Q: What does r2SCAN meta-GGA give for an O atom (bonded to 2 Ga and 1 Zn; 2.72 Å from the defect) at an O vacancy (charge +2; the missing O was bonded to 1 In, 2 Ga and 1 Zn; nearest metals Ga at 2.1 Å, Ga at 2.2 Å, In at 2.5 Å, Zn at 2.8 Å and Ga at 3.7 Å) in amorphous InGaZnO4 of low density (5.53 g/cm³) (remark: such values missed their lab check; a learned potential made the glass)?
A: The C_Q(¹⁷O) is 5.08 MHz and the electric-field-gradient (EFG) asymmetry η is 0.12.

Q: What does HSE06 on r2SCAN geometries give for an O atom (bonded to 3 In at 2.06 to 2.26 Å) in a-In-Zn-O (cation ratio In:Zn = 5:1) (quenched sample no. 1, free of defects) (remark: such values missed their lab check; a learned potential made the glass)?
A: The C_Q(¹⁷O) is 3.55 MHz.

Task: estimate the LAK on r2SCAN geometries result for an O atom (bonded to 3 In and 1 Ga at 1.83 to 2.58 Å) in amorphous mixed oxide of indium, gallium and zinc in the atomic proportions 4:2:3 (quenched sample no. 3, free of defects) (remark: such values missed their lab check; a learned potential made the glass).
Answer: C_Q(¹⁷O) 2.84 MHz

Task: estimate the LAK on r2SCAN geometries result for an O atom (bonded to 2 In and 2 Zn; 3.85 Å from the defect) at an O vacancy (charge +2; the missing O was bonded to 3 In; nearest metals In at 2.1 Å, In at 2.2 Å, In at 2.6 Å, In at 2.7 Å and Zn at 3.6 Å) in amorphous In-Ga-Zn oxide (In:Ga:Zn = 3:1:2) (remark: such values missed their lab check; a learned potential made the glass; the sign means little, as η is near 1).
Answer: C_Q(¹⁷O) 1.82 MHz

Q: What does HSE06 on r2SCAN geometries give for an O atom (bonded to 1 In and 2 Ga; to 1 In and 3 Ga without the defect; 3.63 Å from the defect) at interstitial H (charge -1; as a hydroxyl; nearest metals Ga at 2.5 Å, In at 2.5 Å, Ga at 2.5 Å, Ga at 2.8 Å and In at 2.9 Å) in a-In-Ga-O (cation ratio In:Ga = 1:5) (remark: such values missed their lab check; a learned potential made the glass; metals trap two of the electrons, and in HSE06 such forms are almost never as stable as charge +1)?
A: The C_Q(¹⁷O) is -4.20 MHz.

Task: estimate the LAK on r2SCAN geometries result for an O atom (bonded to 1 Ga and 3 Zn; 2.85 Å from the defect) at interstitial H (charge -1; as H on metal; nearest metals Ga at 1.6 Å, Zn at 2.6 Å, Zn at 2.9 Å, Zn at 3.0 Å and Zn at 3.0 Å) in amorphous mixed oxide of indium, gallium and zinc in the atomic proportions 1:1:4 (remark: such values missed their lab check; a learned potential made the glass; usually not the lowest form at this charge).
Answer: C_Q(¹⁷O) 3.26 MHz

Task: estimate the HSE06 on r2SCAN geometries result for an O atom (bonded to 3 In; 3.45 Å from the defect) at an O vacancy (charge 0; the missing O was bonded to 4 In; nearest metals In at 1.9 Å, In at 2.0 Å, In at 2.6 Å, In at 2.6 Å and In at 3.6 Å) in amorphous mixed oxide of indium, gallium and zinc in the atomic proportions 3:1:1 (remark: such values missed their lab check; a learned potential made the glass).
Answer: C_Q(¹⁷O) 4.88 MHz

Q: What does r2SCAN meta-GGA give for an O atom (bonded to 3 In and 1 Zn; 3.95 Å from the defect) at interstitial H (charge -1; as H on metal; nearest metals Zn at 1.7 Å, Zn at 1.7 Å, In at 2.5 Å, Ga at 3.0 Å and Zn at 3.2 Å) in amorphous In-Ga-Zn oxide (In:Ga:Zn = 2:1:1) (remark: such values missed their lab check; a learned potential made the glass; usually not the lowest form at this charge)?
A: The C_Q(¹⁷O) is -1.63 MHz and the electric-field-gradient (EFG) asymmetry η is 0.89.

Task: estimate the LAK on r2SCAN geometries result for an O atom (bonded to 1 In and 2 Zn at 1.88 to 2.07 Å) in a-In-Zn-O (cation ratio In:Zn = 2:1) (quenched sample no. 2, free of defects) (remark: such values missed their lab check; a learned potential made the glass; the sign means little, as η is near 1).
Answer: C_Q(¹⁷O) 2.16 MHz

Q: What does LAK on r2SCAN geometries give for an O atom (bonded to 2 In and 1 Ga; 3.64 Å from the defect) at an O vacancy holding two H (charge 0; as two H on metals; the missing O was bonded to 3 In; nearest metals In at 1.9 Å, In at 2.1 Å, In at 2.1 Å, In at 3.7 Å and In at 3.7 Å) in a-In-Ga-O (cation ratio In:Ga = 3:1) (remark: such values missed their lab check; a learned potential made the glass)?
A: The C_Q(¹⁷O) is 4.80 MHz.

Q: What does r2SCAN meta-GGA give for an O atom (bonded to 1 Ga and 3 Zn; 2.80 Å from the defect) at an O vacancy (charge +2; the missing O was bonded to 1 Ga and 3 Zn; nearest metals Zn at 2.1 Å, Zn at 2.2 Å, Zn at 2.3 Å, Ga at 2.4 Å and Zn at 3.5 Å) in a-Ga-Zn-O (cation ratio Ga:Zn = 1:5) (remark: such values missed their lab check; a learned potential made the glass; includes a lasting rearrangement of the glass; the sign means little, as η is near 1)?
A: The C_Q(¹⁷O) is 3.43 MHz and the electric-field-gradient (EFG) asymmetry η is 1.

Task: estimate the r2SCAN meta-GGA result for an O atom (bonded to 2 In and 2 Zn; 2.19 Å from the defect) at interstitial H (charge +1; as a hydroxyl; nearest metals Zn at 2.4 Å, Zn at 2.4 Å, Zn at 2.4 Å, In at 2.5 Å and In at 2.7 Å) in a-In-Zn-O (cation ratio In:Zn = 1:3) (remark: such values missed their lab check; a learned potential made the glass; the sign means little, as η is near 1).
Answer: C_Q(¹⁷O) 1.05 MHz and electric-field-gradient (EFG) asymmetry η 0.94

Q: What does LAK on r2SCAN geometries give for an O atom (bonded to 1 In and 2 Ga; 2.87 Å from the defect) at an O vacancy holding two H (charge +2; as one H on metal and a hydroxyl; the missing O was bonded to 2 Ga and 1 Zn; nearest metals Ga at 1.7 Å, Zn at 1.9 Å, Ga at 2.5 Å, Ga at 3.1 Å and In at 3.5 Å) in amorphous In-Ga-Zn oxide (In:Ga:Zn = 1:3:2) (remark: such values missed their lab check; a learned potential made the glass)?
A: The C_Q(¹⁷O) is 5.50 MHz.

Task: estimate the r2SCAN meta-GGA result for an O atom (bonded to 4 Zn; 2.86 Å from the defect) at an O vacancy holding one H (charge +1; as H on metal; the missing O was bonded to 2 Ga and 2 Zn; nearest metals Ga at 1.8 Å, Ga at 2.3 Å, Zn at 2.3 Å, Zn at 2.5 Å and Zn at 3.2 Å) in amorphous mixed oxide of indium, gallium and zinc in the atomic proportions 1:3:6 (remark: such values missed their lab check; a learned potential made the glass).
Answer: C_Q(¹⁷O) 2.79 MHz and electric-field-gradient (EFG) asymmetry η 0.12

Task: estimate the HSE06 on r2SCAN geometries result for an O atom (bonded to 1 In and 2 Ga; 1.68 Å from the defect) at interstitial H (charge -1; as a hydroxyl; nearest metals Ga at 2.4 Å, Ga at 2.5 Å, In at 2.6 Å, Ga at 2.7 Å and In at 2.9 Å) in amorphous mixed oxide of indium, gallium and zinc in the atomic proportions 1:4:1 (remark: such values missed their lab check; a learned potential made the glass; metals trap two of the electrons, and in HSE06 such forms are almost never as stable as charge +1; includes a lasting rearrangement of the glass).
Answer: C_Q(¹⁷O) 5.61 MHz